DFT results

Crystal	Space group	Theory	Shear modulus [GPa]	Young's modulus [GPa]
Ca$_{2}$GaO$_{5}$B	Ima2, no. 46	r²SCAN	67	172
TiBe$_{4}$PbO$_{7}$	F$\bar{4}$3m, no. 216	r²SCAN	128	319
WGe	P4/nmm, no. 129	r²SCAN	151	366
Mg$_{45}$Y$_{12}$Lu	R3m, no. 160	r²SCAN	23	59